First-principles data

CH$_{2}$CNH(ads) → CHCNH(ads) + H(ads) on the Pt(111) surface was studied in r2SCAN+rVV10//rev-vdW-DF2 (remark: not checked against measurements), where its reaction energy (each species adsorbed separately) equals 0.07 eV.
the reaction AlH(Me-amd)* → AlH* + Me-amd* on Al/Cu-terminated θ-CuAl2(101) (Me-amd: N,N'-dimethylacetamidinate) was studied in r2SCAN+rVV10//rev-vdW-DF2 (remark: this method puts whole depositions too far uphill), where its reaction energy (each species adsorbed separately) equals 0.39 eV.
Within PBE0-D3(BJ) on r2SCAN+rVV10 geometries, the reaction Si-N + HBr → Si-Br + H-N of one molecule with one Si-N bond in Si$_{40}$O$_{40}$N$_{18}$C$_{10}$H$_{14}$ model of amorphous SiOCN with 11 at.% hydrogen (at one 1.73 Å bond picked as typical, with the attacked Si bonded to 3 O and 1 N, and the leaving N to 3 Si at angles of 115° and 122° to the bond) (remark: the same calculation in r2SCAN+rVV10 missed its lab check on reaction energies; the glass is a bond-switching model) is found to have a reaction energy (from the free gas and the empty glass, negative if favourable) of 0.50 eV.
CH$_{3}$OH* → CH$_{3}$O* + H* on Cp-precovered Ru(0001) (1.3 Cp/nm²) (1.59 nm² cell) was studied in RPBE//rev-vdW-DF2 (remark: not checked against measurements), where its reaction energy (each species adsorbed separately) equals -0.46 eV.
Within RPBE//rev-vdW-DF2, the reaction CH* → C* + H* on Al-terminated D023-ZrAl3(110) (remark: not checked against measurements) is found to have a reaction energy (each species adsorbed separately) of 0.76 eV.
the reaction Hf(CH3O)(MeCp)2(CH3)(NH2)* + H* → Hf(CH3O)(MeCp)2(NH2)* + CH4* on Hf/N-terminated HfN(100) was studied in rev-vdW-DF2 (remark: this method puts whole depositions too far uphill), where its reaction energy (each species adsorbed separately) equals -0.96 eV.
Within optB88-vdW//rev-vdW-DF2, CHCHO(ads) → C$_{2}$H$_{2}$(ads) + O(ads) on the Ir(100) surface (remark: not checked against measurements) is found to have a reaction energy (each species adsorbed separately) of -0.41 eV.
the reaction SiF2I2* → SiFI2* + F* on Si-terminated HfSi(210) (axes b < c < a) was studied in rev-vdW-DF2 (remark: not checked against measurements; an adsorbate has partly split), where its reaction energy (each species adsorbed separately) equals -0.84 eV.
CHNC* → CH* + CN* on Co/Si-terminated CoSi$_{2}$(110) was studied in optB88-vdW//rev-vdW-DF2 (remark: not checked against measurements), where its reaction energy (each species adsorbed separately) equals -0.17 eV.
Al(CH$_{3}$)$_{3}$* → Al(CH$_{3}$)$_{2}$* + CH$_{3}$* on the (111) face of Al$_{3}$Sc, Al/Sc-terminated, with 3.0 Cp nm⁻² preadsorbed (2.03 nm² cell) was studied in rev-vdW-DF2 (remark: this method puts whole depositions too far uphill; the surface itself rearranges; may include a further rebuilding of the surface), where its reaction energy (each species adsorbed separately) equals -0.43 eV.
the reaction Al(acac)(CH3)2* → Al(CH3)2* + acac* on Al/Ru-terminated RuAl(110) (acac: acetylacetonate) was studied in r2SCAN+rVV10//rev-vdW-DF2 (remark: this method puts whole depositions too far uphill; the slab's lower magnetic state isn't used), where its reaction energy (each species adsorbed separately) equals 0.58 eV.
Within r2SCAN+rVV10, the etch step *Ga + *NH2 + HCl(g) → *Ga-Cl + NH3(g) (HCl turning NH2 into NH3; once the site has reacted with 1 HCl) on NH$_{2}$/H-terminated GaN(10$\bar{1}$0) (one NH$_{2}$ per surface Ga, one H per surface N) (0.99 nm² cell) (remark: not checked against measurements; includes the relief of any strain from the step before; other bonds change too) is found to have a reaction energy (from the separated reactants to the separated products) of -0.47 eV.
Within RPBE//r2SCAN+rVV10, the reaction In(CH3)2* → InCH3* + CH3* (decomposition of an adsorbed fragment; the group's CH3 moves to a surface Ga atom that is three or more bonds from its site, and its In atom bonds to a surface Ga atom that is bonded to its site) at two bonded surface atoms (Ga-CH3 and Sb-In(CH3)2) on GaSb (110) surface, otherwise clean (1.58 nm² cell) (remark: not checked against measurements; the surface rearranged as it relaxed) is found to have a reaction energy of -0.03 eV and a reaction energy (to the product, at the best site found) of -0.18 eV.
the reaction Rh(acac)(cod)* + O* → Rh(cyclo[CCH2CH2CHCHCH2CH2CH])(acac)* + OH* on Rh(100) (acac: acetylacetonate, cod: 1,5-cyclooctadiene) was studied in rev-vdW-DF2 (remark: this method puts whole depositions too far uphill), where its reaction energy (each species adsorbed separately) equals -0.68 eV.
the reaction NiCl2* → NiCl* + Cl* on Al/Ni-terminated NiAl(110) precovered with 12.8 H per nm² (0.94 nm² cell) was studied in optB88-vdW//rev-vdW-DF2 (remark: this method puts whole depositions too far uphill; the layer rearranges into a higher form than its reference, and a lower one may exist), where its reaction energy (each species adsorbed separately) equals -0.07 eV.
Within rev-vdW-DF2, CH$_{3}$CH* → CH$_{3}$* + CH* on Si/Ti-terminated Ti$_{5}$Si$_{3}$(0001) (remark: not checked against measurements; the program warned about an electronic state) is found to have a reaction energy (each species adsorbed separately) of -0.85 eV.
the reaction H2* → 2 H* on Ni-terminated δ-Ni2Si(100) (axes b < a < c) precovered with 5.7 SiCl per nm² (1.05 nm² cell) was studied in r2SCAN+rVV10//rev-vdW-DF2 (remark: not checked against measurements), where its reaction energy (each species adsorbed separately) equals -0.22 eV.
Within rev-vdW-DF2//r2SCAN+rVV10, the etch step (*N)SiF3 + HF(g) → *NH + SiF4(g) (HF breaking the last Si-N back bond; once the site has reacted with 2 HF) on amorphous Si$_{3}$N$_{4}$ functionalized with NH$_{2}$ (4.3/nm²) and NH (4.3/nm²) (at the Si that starts bonded to F at 1.58, F at 1.58, F at 1.58 and N at 1.67 Å, whose 1.67 Å bond breaks, 1.16 nm² cell) (remark: not checked against measurements; its edge-sharing tetrahedra may be unusually reactive; one patch of a glass that a learned potential made; one site of one small amorphous model; the surface is metastable, as it has a lower form) is found to have a reaction energy (from the separated reactants to the separated products) of -0.11 eV, a reaction energy (from the separated reactants to the adsorbed products, before desorption) of -0.40 eV and a desorption energy of the gaseous product of 0.29 eV.
The etch step *OH + *OH → *O + H2O(g) (H2O forming from OH and a neighbouring OH; once the site has reacted with 2 HCl) on ZrO$_{2}$(001) (monoclinic, clean surface) (1.07 nm² cell) was studied in HSE06-D3(BJ)//r2SCAN+rVV10 (remark: not checked against measurements; the initial surface may have a lower form; the product is barely a minimum; the surface is metastable, as it has a lower form), where its reaction energy (to the adsorbed products, before desorption) equals 1.29 eV.
the reaction SiH3Cl* → SiH2Cl* + H* on Si-terminated IrSi(011) (axes b < a < c) precovered with 19.1 Ir per nm² (1.57 nm² cell) was studied in r2SCAN+rVV10//rev-vdW-DF2 (remark: not checked against measurements; it may split as it lands; an adsorbed state may be short-lived), where its reaction energy (each species adsorbed separately) equals -2.01 eV.
Within optB88-vdW//rev-vdW-DF2, C–SiH$_{3}$ bond scission in cyclo[C(CH$_{2}$CH$_{3}$)(SiH$_{3}$)CHCHCHCH]* giving (EtCp)* + SiH$_{3}$* on Ni/Si-terminated NiSi(010) (lattice axes b < a < c) (remark: not checked against measurements; a pose with a barely broken bond is lower) is found to have a reaction energy (each species adsorbed separately) of -0.27 eV.
The ligand transfer F* + GaCl3 → Cl* + GaFCl2, which hands Cl to a top Al atom (originally bonded to 3 O and 3 F) on fluorinated α-Al$_{2}$O$_{3}$ (0001) surface with an F coverage of 15.3 nm⁻² (1.37 nm² cell) was studied in RPBE//r2SCAN+rVV10 (remark: not checked against measurements; a surface atom is also pulled from its site), where its reaction energy (from the separated reactants to the adsorbed products, before desorption) equals 2.00 eV.
The reaction OH* → O* + H* (ligand's decomposition on a metal; following H2O → OH* + H) on bare Al(111) (1.10 nm² cell) was studied in rev-vdW-DF2//r2SCAN+rVV10 (remark: not checked against measurements), where its reaction energy equals -0.54 eV and its reaction energy (to the product, at the best site found) equals -0.90 eV.
Within r2SCAN+rVV10//rev-vdW-DF2, the Mo(CH$_{2}$CHCHCH$_{2}$)$_{3}$* + O* → Mo(CH$_{2}$CHCHCH$_{2}$)$_{2}$(CH$_{2}$CHCCH$_{2}$)* + OH* step on the (110) surface of Mo (remark: this method puts whole depositions too far uphill) is found to have a reaction energy (each species adsorbed separately) of 0.93 eV.